Formula; Space group; System; Theory; Remark; Result
tetragonal ZnPd14Sc; P4/mmm; neutral Pd vacancy (site 3 of 5), 32-atom cell; optB88-vdW; -; density of states within about 0.4 eV of the Fermi level 1.121 states/eV per atom
cubic InAgLaMg; F-43m; Pb dopant on an In site, 1 in 8; r²SCAN+SOC; -; density of states within about 0.4 eV of the Fermi level 0.391 states/eV per atom
WC-type tantalum nitride; -; Nb dopant on a Ta site, 5.56% Nb; DFT-r2SCAN; -; density of states within about 0.4 eV of the Fermi level 0.040 states/eV per atom
TiNiCo6; Fm-3m; -; DFT-r2SCAN; doubtful; "density of states within about 0.4 eV of the Fermi level 0.870 states/eV per atom; spin polarisation near the Fermi level -71.85 %; largest spin moment on one atom 1.644 μB; energy of mixing from TiCo3 and NiCo3 in the Pm-3m structure 60.03 meV/atom"